r²SCAN, from the Fermi surface predicts that Cs₃Rh₆Bi₂As₄ (space group I4/mmm) has an average plasma frequency ωp of 3.02 eV. r²SCAN+rVV10 gives RbBrF2 (space group R-3m) a formation energy per atom of -1.9 eV per atom.